r2SCAN predicts that trigonal Cs₂SF₆ (P3̄m1, #164) has a ΔE(VB1–VB2) of 2.54 eV.

r2SCAN predicts that monoclinic Zn₂Ti₃O₈ (C2/m, #12) has a ΔE(VB1–VB2) of 0.17 eV.